Calculated properties

According to PET-MAD-S 1.6 (machine-learned potential), PdTi in R-3m has a formation energy of -0.36 eV atom⁻¹.